Simulation summary

[DFT-PBEsol] PtPd₂In (P4/mmm): elastic modulus C13 = 170.9 GPa, elastic modulus C33 = 233.6 GPa, elastic modulus C44 = 88.99 GPa, ν_VRH = 0.362, isotropic aggregate V_P = 4.415 km s⁻¹, v_t (polycrystal) = 2.055 km s⁻¹
[rVV10] Lu₂H₂ClI₃ (P3m1): elastic modulus C13 = 9.59 GPa, elastic modulus C33 = 37.59 GPa, elastic modulus C44 = 7.26 GPa, ν_VRH = 0.269
[rVV10] HfZr₂S₃Se₃ (P3m1): elastic modulus C13 = 11.49 GPa, elastic modulus C33 = 43.00 GPa, elastic modulus C44 = 10.38 GPa, ν_VRH = 0.241
[DFT-HSE06] NbPd (P4/nmm): elastic modulus C13 = 154.2 GPa, elastic modulus C33 = 283.1 GPa, elastic modulus C44 = 103.3 GPa, ν_VRH = 0.411